Calculated properties

crystal, symmetry, theory, formation energy from the elements [eV atom⁻¹], measured
LaTeCl, #62, r2SCAN+rVV10, -2.37, -
Zn4(P2S6)3, C2/m, HSE06+D3, -0.43, -
YCrB4, #55, r2SCAN+rVV10, -0.72, -
oP10-FeB4, -, r2SCAN+rVV10, -0.10, -
PtIrO4, #65, r2SCAN, -0.76, -
brannerite-type MgV2O6, -, r2SCAN, -2.66, "formation enthalpy -2208.3 kJ/mol, or -2.5431 eV/atom (298 K)"
trigonal GeSb4Te7, -, vdW-DF3-opt2, -0.11, "formation enthalpy -135.32 kJ/mol (layered tetradymite-like, 298 K, silver-saturated, extrapolated from 455-505 K, EMF of galvanic cells)"
Sr8Hf7TiN16, #12, r2SCANh, -1.56, -
Sc3AgN, #140, r2SCAN, -1.02, -
ZrTaAs, #139, r2SCAN, -0.86, -
Mg2SnGeP4, #82, r2SCAN+rVV10, -0.39, -
Ho2MgGe2, #127, r2SCAN, -0.88, -
KOs2O6, #98, r2SCAN+rVV10, -1.33, -
CaY2O, #166, r2SCAN, -1.43, -
YScSb, #129, r2SCAN, -1.01, -
Cu15TiMo8O32, P1, r2SCAN, -1.44, -